Simulation summary

Task: estimate the r²SCAN result for Na2PbBr4 [Cmmm].
Answer: atomic volume 31.6 Å^3/atom

Task: estimate the HISS result for HgSn3Te3Se [Amm2] (remark: doubtful).
Answer: calculated bandgap 0.21 eV

Q: What does PET-OMAD-S (machine-learned potential) give for MgLu3C [Pm-3m]?
A: The arithmetic mean of the Voigt and Reuss shear moduli is 52.73 GPa, the Young's modulus E in the Hill approximation is 129.4 GPa, the single-crystal elastic constant C11 is 159.9 GPa, the single-crystal elastic constant C12 is 38.31 GPa, the single-crystal elastic constant C44 is 47.93 GPa and the Poisson's ratio (Voigt–Reuss–Hill average) is 0.227.

Task: estimate the MACE-MPA-0 (machine-learned potential) result for Sb2Te3 [P21/m].
Answer: formation energy per atom -0.13 eV atom⁻¹
Experiment gives Sb2Te3 (rhombohedral, R-3m) a formation enthalpy of -56.5 kJ/mol, or -0.117 eV/atom (298 K).

Task: estimate the SCAN+rVV10 result for AgAlS2 [P3m1] (+1% (10-10) biaxial strain).
Answer: strain-induced change in total energy 1.808 meV atom⁻¹ and mean biaxial stress (tension positive) 1.686 GPa

Q: What does PET-OMAD-S (machine-learned potential) give for In3GaAsPSb2 [Cm] (-1% (001) biaxial strain)?
A: The strain-induced change in total energy is 1.437 meV atom⁻¹ and the mean biaxial stress (tension positive) is -0.812 GPa.

Q: What does LDA give for Ga3AlP2As2 [Fmm2] (shear strain of +3.6% between the [010] and [001] directions)?
A: The strain-induced change in total energy is 5.152 meV atom⁻¹ and the shearing stress (τ) is 2.166 GPa.

Q: What does WC give for LaCuSnS3 [Ama2] (remark: doubtful: it includes the strain energy of another functional's geometry)?
A: The formation energy per atom is -1.11 eV atom⁻¹.